DFT results

Formula; Space group; Case; Theory; Remark; Result
amorphous InGaZnO4 (cooled at 270 K/ps); -; "O atom (bonded to 4 In; 3.77 Å from the defect) at interstitial H (charge -1; as H on metal; nearest metals In at 1.8 Å, In at 1.9 Å, In at 2.6 Å, Zn at 3.2 Å and In at 3.6 Å)"; LAK on r2SCAN geometries; "such values missed their lab check; a learned potential made the glass; usually not the lowest form at this charge"; oxygen-17 quadrupolar coupling C_Q -1.11 MHz
LiCu2Ge; Fm-3m; r2SCAN structure; r2SCAN+SOC + Boltzmann transport with a constant relaxation time; the same calculation in r2SCAN missed its lab check on Hall coefficients for a constant mean free path; ordinary low-field Hall coefficient RH at 295 K (negative for electrons) 1.31 ×10⁻¹⁰ m³/C
silicon (001) (clean, 2x1 reconstruction); -; band of the Ge-H stretch of GeH bonded to three Si (one mode per cell) at the reacting site after the step AsH3(g) → AsH2* + H* (at neighbouring atoms of two dimers in one row (bare Ge and bare Ge)), 2.4 nm² supercell; DFT-PBEsol; "not checked against measurements; the product may have lower forms; rough, from few k-points"; infrared intensity per cell, sum of the two in-plane polarizations 20 km/mol
gaseous MnMe2; -; name: dimethylmanganese; ωB97X-D3(BJ); -; "Hirshfeld partial charge on manganese 0.56 e; Hirshfeld group charge of each methyl ligand -0.28 e; Hirshfeld atomic spin population of manganese 4.89; sum of Hirshfeld atomic spin populations within each CH3 ligand 0.06"
wurtzite Al0.83Sc0.17N with Ga on 50% of the cation sites; -; stress-free, one quasi-random Ga24Al16Sc8N48 cell; r2SCAN+rVV10; -; "lattice constant a 3.210 Å; unit-cell dimension along the c axis 5.130 Å"
Cl on the Ru site at the Σ3 (111)[1-10] symmetric tilt grain boundary of CsCl-type RuAl; -; 3.24 solutes per nm² of boundary; DFT-r2SCAN; the solute changed the boundary's structure; "minimum Cl–Ru separation 2.33 Å; minimum Cl–Al separation 2.39 Å; Bader charge of the Cl solute -0.97 e; normal expansion relative to the clean grain boundary 0.32 Å"
clean TiN(100); -; trichloro(cyclopentadienyl)hafnium adsorbed, 1.16 nm² supercell, gas pressure 10 Pa; transition-state theory on optB88-vdW//r2SCAN+rVV10; not checked against measurements; common logarithm of the fraction of sites occupied by the intact molecule at equilibrium at 250 °C, disregarding reactions 0.0
amorphous oxide with a metal composition of In:Ga:Zn = 4:2:3; -; "In atom (bonded to 6 O; 2.77 Å from the defect) (the higher in coupling of 2 such) at interstitial H (charge -1; as a hydroxyl; nearest metals Zn at 2.4 Å, Zn at 2.6 Å, Ga at 2.7 Å, In at 2.8 Å and In at 2.8 Å)"; LAK on r2SCAN geometries; "such values missed their lab check, which had only other elements; a learned potential made the glass; metals trap two of the electrons, and in HSE06 such forms are almost never as stable as charge +1"; QCC C_Q for In-115 125 MHz
gaseous HfO2; -; name: hafnium dioxide; binary-encounter-Bethe (BEB) theory on Hartree-Fock orbitals with an ωB97M-V threshold; "not checked against measurements; Hartree-Fock's electronic state may differ from DFT's"; "maximum of the total ionization cross section σ_ion(E) for electron collisions 8.10 Å²; energy of the electron-impact ionisation cross-section maximum 81 eV"
CF3C(O)2CHC(CF3)O(a) → CHC(CF3)O(a) + CF3C(O)O(a) on the copper (111) surface; -; -; r2SCAN+rVV10//rev-vdW-DF2; not checked against measurements; reaction energy at infinite separation of the adsorbed species -0.25 eV
amorphous Ga-Zn oxide (Ga:Zn = 2:1); -; "O atom (bonded to 3 Ga; 3.30 Å from the defect) at an O vacancy holding two H (charge +2; as one H on metal and a hydroxyl; the missing O was bonded to 3 Ga; nearest metals Ga at 1.6 Å, Ga at 2.0 Å, Ga at 2.3 Å, Zn at 3.1 Å and Ga at 3.2 Å)"; HSE06 on r2SCAN geometries; "such values missed their lab check; a learned potential made the glass"; oxygen-17 quadrupolar coupling C_Q 4.67 MHz
cubic Sc2O3; Ia-3; Zr on Sc's site, on the 8a site with 6 O neighbours at a mean 2.12 Å; r2SCAN with HSE06 band edges; this method missed its lab check; "highest stable defect charge state 1 e; lowest thermodynamically stable charge state -1 e"